Computed values

We ran r2SCAN on Ca₄MgHg₅ (P4/mmm) and found that its solar-weighted absorptance of a planar surface is 22 %, its localized surface plasmon resonance quality factor −ε1/ε2 at 555 nm is 1.63, its spectral reflectance at 555 nm is 73 %, its luminous transmittance in daylight (10 nm film) is 49 %, its polarization-dependent reflectance difference (555 nm) is 5 points and its second-highest principal plasma energy divided by the highest is 1.